Pt<sub>3</sub>Cu<sub>4</sub> (No. 148)
functional: r2SCAN
Bader partial charge averaged over Pt sites: -0.45 e
Bader partial charge averaged over Cu sites: 0.34 e

TaV2Ga (P4/mmm)
functional: r2SCAN
average volume of tantalum atoms by Bader partitioning: 18.4 Å³
average volume of vanadium atoms by Bader partitioning: 12.5 Å³
average volume of gallium atoms by Bader partitioning: 17.5 Å³

YZn<sub>3</sub>P<sub>3</sub> (No. 194)
functional: r2SCAN
valence-band separation E<sub>v1</sub> − E<sub>v2</sub>: 0.00 eV

RbHg2O2 (P-1)
functional: r2SCAN
Bader partial charge averaged over Rb sites: 0.85 e
Bader partial charge averaged over Hg sites: 0.63 e
Bader partial charge averaged over O sites: -1.05 e

SrZnMn(PO<sub>4</sub>)<sub>2</sub> (No. 2)
functional: r2SCAN+U
bulk modulus B<sub>0</sub>: 84 GPa

Co<sub>2</sub>Fe<sub>3</sub>Nb(PO<sub>4</sub>)<sub>6</sub> (No. 146)
functional: r2SCAN+U shifted to the HSE06 gap
lowest photon energy with direct absorption coefficient α<sub>dir</sub> ≥ 1 μm⁻¹: 4.05 eV
calculated absorption onset relative to the band gap: 0.35 eV
lowest photon energy with direct absorption coefficient α<sub>dir</sub> ≥ 10 μm⁻¹: 4.23 eV
direct contribution to the absorption coefficient at 589 nm: 0.00 per μm
photovoltaic efficiency limit of a 0.5 μm film from direct optical transitions: 0.0 %

YMnAlS<sub>4</sub> (No. 74)
functional: r2SCAN
bulk modulus B<sub>0</sub>: 80 GPa

silver tetrafluoroborate (No. 62)
functional: r2SCAN
second-order elastic constant C<sub>11</sub>: 59.2 GPa
second-order elastic constant C<sub>12</sub>: 37.9 GPa
second-order elastic constant C<sub>13</sub>: 34.7 GPa
second-order elastic constant C<sub>22</sub>: 54.9 GPa
second-order elastic constant C<sub>23</sub>: 30.8 GPa
second-order elastic constant C<sub>33</sub>: 61.5 GPa